We ran DFT (r2SCAN) on Mg2HfO4 (space group C2/m, #12) (evaluated at temperature T = 600 K) and found that its lattice thermal conductivity within one 100 nm grain (a) is 2.7 W/(m K), its lattice thermal conductivity within one 100 nm grain (b) is 5.8 W/(m K) and its lattice thermal conductivity within one 100 nm grain (c) is 3.2 W/(m K).